* Hf₄MoC₅ (R3̄m), point defect v_C[0] (site 2 of 3), 30-atom cell: HSE06 density of states within about 0.4 eV of the Fermi level 0.225 states/eV per atom
* W₂Ru₅Co (Amm2), point defect Mo_W (site 1 of 2), 1 in 8: LDA density of states within about 0.4 eV of the Fermi level 0.930 states/eV per atom
* Ca2Pt3CuAl4 (P-4m2), neutral Al-on-Pt antisite (4-fold site), 30-atom cell: r²SCAN density of states within about 0.4 eV of the Fermi level 0.446 states/eV per atom
* Mo₄GaTe₄S₄ (I4̄m2), point defect Se_S, 1 in 8: PBEsol density of states within about 0.4 eV of the Fermi level 0.589 states/eV per atom, spin polarisation near the Fermi level -6.76 %, net spin moment of the cell 1.543 μB, largest spin moment on one atom 0.156 μB
* Fr₂CrSe₂ (Ibam): r²SCAN density of states within about 0.4 eV of the Fermi level 0.395 states/eV per atom, spin polarisation near the Fermi level 100 %, largest spin moment on one atom 3.744 μB
* Nb₄ZnAlC₂ (P6̄m2), point defect N_C, 1 in 8: PBEsol density of states within about 0.4 eV of the Fermi level 0.440 states/eV per atom
* Mg₉GaSn₂ (P4/mmm), point defect Zn_Sn, 1 in 8: LDA density of states within about 0.4 eV of the Fermi level 0.355 states/eV per atom
* ordered Ga₀.₅Al₁.₅NAs (P3m1), point defect v_As[0] (next to 4 Al), 32-atom cell: PBEsol density of states within about 0.4 eV of the Fermi level 0.184 states/eV per atom